DFT results

| compound | symmetry | system | theory | remark | result |
|---|---|---|---|---|---|
| Sr3NiPtO6 | R-3c | neutral Sr vacancy defect, supercell size: 44 atoms | HSE06 | doubtful: the k-mesh, or the interpolation on it, may be too coarse | calculated gap between filled and empty levels 0.136 eV |
| Mg2CdZn3O6 | Pm | neutral Cd self-interstitial, supercell size: 24 atoms | GW (G0W0@r2SCAN) | - | calculated gap between filled and empty levels 1.292 eV |
| Hf2TiSnS8 | P3m1 | neutral H interstitial, 36-atom cell | LDA | - | calculated gap between filled and empty levels 0.000 eV |
| ZnSb2Te | R3m | Se replacing Te, 1-in-7 replacement | r2SCAN+D4 | - | calculated gap between filled and empty levels 0.084 eV |
| wurtzite InP | P63mc | Ti substituting for In, 1 in 24 | HSE06 | - | calculated gap between filled and empty levels 1.541 eV; net spin moment of the cell 1 μB; largest spin moment on one atom 0.857 μB |
| Nb3Al2C | P4132 | Mn replacing Nb, 1-in-12 replacement | PBEsol | - | calculated gap between filled and empty levels 0.000 eV |
| LiBaBi | P4/nmm | - | AM05 | - | calculated gap between filled and empty levels 0.188 eV |
| antiferrodistortive STO | - | Ru replacing Sr, 1-in-8 replacement | HSE06 | - | calculated gap between filled and empty levels 2.219 eV; net spin moment of the cell 4 μB; largest spin moment on one atom 3.113 μB |
| Fr4ZnP2 | R-3m | neutral antisite P on the Zn sublattice, supercell size: 28 atoms | HSE06 | doubtful | calculated gap between filled and empty levels 0.176 eV |
| Sn7Ge9 | Cm | neutral Sn vacancy (site 4 of 7), 48-atom cell | r2SCAN+D3(BJ)-ATM | - | calculated gap between filled and empty levels 0.000 eV |
| Ga7AlN6P2 | Pm | - | PBEsol | - | calculated gap between filled and empty levels 0.000 eV |
| Ga5AlAsSb5 | P3m1 | In replacing Ga (site 2 of 5), 1-in-15 replacement | LDA | - | calculated gap between filled and empty levels 0.000 eV |
| CuSnBi | F-43m | In substituting for Sn, 1 in 8 | HSE06 | - | calculated gap between filled and empty levels 0.000 eV |
| W3Se2Te4 | P3m1 | As replacing Se (site 2 of 2), 1-in-8 replacement | DD-RSH-CAM | - | calculated gap between filled and empty levels 0.000 eV |
| strontium orthostannate | Pbam | neutral Sn vacancy defect, supercell size: 28 atoms | evGW@r2SCAN | - | calculated gap between filled and empty levels 2.343 eV |
| MgHg3Zn2Te6 | P3m1 | Al replacing Hg (site 1 of 3), 1-in-9 replacement | PBEsol | - | calculated gap between filled and empty levels 0.000 eV; calculated widest gap near the Fermi level 0.311 eV |
| SrCuNiF6 | C2 | neutral F interstitial, 27-atom cell | HSE06 | - | calculated gap between filled and empty levels 1.184 eV; net spin moment of the cell 10 μB; largest spin moment on one atom 1.846 μB |
| AgCuGa2Se2Te2 | C2 | - | AM05 | - | calculated gap between filled and empty levels 0.190 eV |
| In3Ga3As4Sb2 | Pmm2 | P replacing Sb (next to 4 In), 1-in-4 replacement | MS-PBEl | - | calculated gap between filled and empty levels 0.019 eV |
| InGa3P2As2 | R3m | Sb replacing As (site 1 of 4), 1-in-12 replacement | LDA | - | calculated gap between filled and empty levels 0.074 eV |
| PbPoMnO6 | P312 | neutral Pb self-interstitial, supercell size: 27 atoms | HSE06 | - | calculated gap between filled and empty levels 0.910 eV; net spin moment of the cell 7 μB; largest spin moment on one atom 2.922 μB |
| Zn3S2Se | P3m1 | As replacing Se, 1-in-4 replacement | HSE06 | - | calculated gap between filled and empty levels 0.000 eV |
| Si2CN4 | Aea2 | Mn replacing Si, 25% Mn substitution | LDA | - | calculated gap between filled and empty levels 0.000 eV |
| NaZr2VF11 | C2/m | O replacing F (site 4 of 5), 1-in-22 replacement | LC-ωPBE | - | calculated gap between filled and empty levels 5.034 eV; net spin moment of the cell 5 μB; largest spin moment on one atom 2.379 μB |
| γ-indium monoselenide | - | Au replacing In (site 2 of 2), 12.5% Au substitution | HSE06 | - | calculated gap between filled and empty levels 0.485 eV |
| Mo3Te4 | R-3 | P replacing Te (3-fold site), 1-in-16 replacement | LDA | - | calculated gap between filled and empty levels 0.000 eV |
| CsCdZn3As3 | Pmm2 | Ga substituting for Zn (site 2 of 3), 1 in 12 | PBEsol | - | calculated gap between filled and empty levels 0.000 eV |
| SOD-zinc oxide | - | N replacing O, 1-in-12 replacement | HSE06 | - | calculated gap between filled and empty levels 1.526 eV; net spin moment of the cell 1 μB; largest spin moment on one atom 0.417 μB |
| Sn3Ge5SeTe7 | P1 | - | PBEsol | - | calculated gap between filled and empty levels 0.192 eV |
| Zr2N2O | C2/m | neutral Zr vacancy defect (5-fold site), supercell size: 30 atoms | DD-r2SCANH | - | calculated gap between filled and empty levels 1.568 eV; net spin moment of the cell 2 μB; largest spin moment on one atom 0.486 μB |
| BeAcGeH | P3m1 | neutral H vacancy defect, supercell size: 36 atoms | r2SCAN | - | calculated gap between filled and empty levels 0.079 eV |
| Al6PAs3Sb2 | P3m1 | neutral Sb vacancy defect (site 1 of 2), supercell size: 48 atoms | PBEsol | doubtful: the moment doesn't fit the electron count, so bands are partly filled on this k-mesh | calculated gap between filled and empty levels 0.000 eV |